Within DFT (r2SCAN), the Ni-Pd-Zn compound NiPd2Zn (Fm-3m) is found to have a magnetic moment per atom of 0.22 μB per atom.
Within hybrid DFT (HSE06), C15b HfNi5 is found to have a magnetic moment per atom of 0.34 μB per atom.